DFT results

| crystal | space group | case | method | remark | result |
|---|---|---|---|---|---|
| Ca,Nb-codoped polar orthorhombic Hf$_{0.5}$Zr$_{0.5}$O$_{2}$ (Pca2₁) with 6.25% Ca and 12.5% Nb on the cation sites | - | fully relaxed, one Hf$_{13}$Zr$_{13}$Nb$_{4}$Ca$_{2}$O$_{64}$ SQS, uniform switching through the tetragonal P4_2/nmc structure | DFT-LDA | the same calculation in r2SCAN+rVV10 missed its lab check; the tetragonal structure is no minimum here, so the path may pass by others; real films switch at far lower fields | intrinsic coercive field for forward switching, from the steepest slope of the energy path 9.8 MV/cm; backward-switching intrinsic E$_{c}$, from the steepest gradient of the energy–polarization path 14.0 MV/cm |
| amorphous HfO$_{2}$ with 6.7 OH/nm² | - | reaction O-H* + HfCp2Me2 → O-Hf(C5H5)Me2* + CpH (HfCp2Me2 = bis(cyclopentadienyl)dimethylhafnium) at a full inhibitor layer of butanethiol (bound by BuSH + OH* → C4H9S* + H2O; 3.3 per nm²), A = 1.19 nm² per cell | optB88-vdW//r²SCAN+rVV10 | not checked against measurements; a surface atom is drawn up, over an unknown barrier; one patch of a glass that a learned potential made | ΔE$_{r}$ for forming the adsorbed products from the non-interacting reactants 0.79 eV |
| gas-phase reaction e + SbHCl → SbH + Cl⁺ + 2e | - | - | PBE0-D3(BJ)//ωB97X-D3(BJ) | not checked against measurements | thermochemical threshold E$_{th}$(0 K) 16.14 eV |
| a 5-layer stack of WS2 in AbA BcB AbA BcB CbC stacking | - | sites lettered from the bottom, anions in capitals | HSE06 on r²SCAN+rVV10 geometries | not checked against measurements | conduction band minimum at K relative to the top vacuum level -3.853 eV; CBM weight on layer 1 from the bottom 0.00 %; CBM weight on layer 2 from the bottom 0.00 %; CBM weight on layer 3 from the bottom 100 %; CBM weight on layer 4 from the bottom 0.00 %; CBM weight on layer 5 from the bottom 0.00 % |
| Si(100)-(2×1) with each dimer carrying OH on one atom and H on the other, OH always on the same side of the row | - | reaction O-H* + O-HfCl3* → (O)2HfCl2* + HCl (later ligand exchange; following O-H* + HfCl4 → O-HfCl3* + HCl; the grafted Hf is bonded to one O and one OH of the surface), A = 1.18 nm² per surface cell | rev-vdW-DF2//r²SCAN+rVV10 | r2SCAN+rVV10 missed its lab check on barriers | forward reaction barrier, E$_{a}$,fwd 0.58 eV; reverse activation energy from the adsorbed products 0.31 eV; energetic span of the reaction path, desorption included (largest rise from any state to a later one) 0.69 eV |
| gas-phase dissociation HiPr-amd → (CH3)2CHNHC(CH3)NC(CH3)2 + H | - | parent molecule: N,N'-diisopropylacetamidine | PBE0-D3(BJ)//ωB97X-D3(BJ) | not checked against measurements | BDE at 0 K 3.48 eV |
| cubic boron nitride | - | C on the B site, q = +1 | hybrid DFT (HSE06) | - | on-site IFC of C (isotropic) 43.0 eV/Å² |
| SiO2 on diamond(111) | - | C atom (bonded to 1 O at 1.42 Å and 3 C at 1.54 to 1.55 Å; 0.7 Å into the diamond from the interface) in a stack | r²SCAN ΔSCF on HSE06 geometries | atoms' shifts narrowly missed their lab check; one small model of the interface | core-level C 1s binding-energy shift (relative to the mean line inside the diamond) 1.40 eV |
| gaseous As(OMe) | - | name: methoxoarsenic | ωB97M-V//ωB97X-D3(BJ) | not checked against measurements | VIE 8.20 eV; adiabatic ionization potential 7.94 eV; vertical first electron affinity 0.76 eV; EA (adiabatic) 0.89 eV; vertical detachment energy (VDE) of the anion 0.96 eV |
| Al(CH$_{3}$)F$_{2}$ on Mo(111) | - | - | r²SCAN+rVV10//rev-vdW-DF2 | the same calculation in rev-vdW-DF2 missed its lab check on binding energies | ΔG$_{ads}$ (harmonic approximation, 200 °C, 10 Pa) -2.22 eV; ΔG$_{ads}$ (harmonic approximation, 300 °C, 10 Pa) -1.94 eV; ΔG$_{ads}$ (harmonic approximation, 400 °C, 10 Pa) -1.66 eV |
| the gas-phase reaction H2O → OH + H | - | - | CCSD(T)//PBE0-D3(BJ) | not checked against measurements | reaction enthalpy at 298 K 493.8 kJ mol⁻¹ |
| wurtzite AlN:Si with 6.25% cation-site substitution and 2.08% of cation sites vacant for charge compensation | - | (0001) film, -2% biaxial strain, one Al$_{44}$Si$_{3}$N$_{48}$ SQS, single-domain | DFT (r2SCAN) | not checked against measurements | piezoelectric tensor element e33 1.14 C/m2; piezoelectric tensor element e31 -0.68 C/m2; piezoelectric tensor element e15 -0.45 C/m2; piezoelectric stress constant e$_{31}$,f of a clamped thin film -0.95 C/m2 |
| 4H-SiC | P63mc | Mo on C's site, 4H polytype, hexagonal (h) C site, charge +2, Mo relaxed off the site, like an interstitial beside a vacancy | r²SCAN + T-matrix | not checked against measurements; the defect's scattering is probably a little low; a weak resonance can come from the cell's size | phonon frequency at the scattering resonance 3.3 THz |
| the aqueous cleavage of the Si-O bond of Si(OH)2-O in the ring Si(OH)2O(SiH2O) (a cluster model of strained SiO2) by OH⁻ | - | 3 further explicit waters, etchant at 1 mol/L, associative path | DLPNO-CCSD(T)/CBS//B3LYP-D4 plus ωB97M-V/SMD solvation | this method missed its lab check | Gibbs free energy of the reactant complex relative to the separated reactants at 25 °C -29.9 kJ mol⁻¹; free-energy difference at 25 °C (first intermediate, an adduct, minus separated reactants) 8.7 kJ mol⁻¹; Gibbs free energy of the second transition state (H transfer) relative to the separated reactants at 25 °C 17.1 kJ mol⁻¹; second-intermediate free energy referenced to the free reactants (adduct, 25 °C) 14.9 kJ mol⁻¹; free energy of adduct intermediate IM3 with respect to the isolated reactants at 25 °C -55.9 kJ mol⁻¹; relative Gibbs energy of TS4 (Si-O bond breaking, 25 °C, separated reactants set to zero) -51.5 kJ mol⁻¹ |
| the reaction Ti(HN(CH3)2)(N(CH3)2)(NH)* → Ti(N(CH3)2)(NH)* + HN(CH3)2* on N/Ti-terminated TiN(100) | - | - | r²SCAN+rVV10//rev-vdW-DF2 | the same calculation in rev-vdW-DF2 missed its lab check | activation energy from the adsorbed reactant 0.47 eV |
| initially bare Cu(110), after adsorbing 11.2 H per nm² | - | 0.72 nm² cell | r²SCAN+rVV10 | from a provisional projection | avg. ICOHP (Cu–Cu back bonds, intact), before modification, surface Cu binding 2 added H -0.93 eV; final-state average ICOHP of the unbroken back bonds to Cu of surface Cu atoms having 2 added H neighbors -0.72 eV |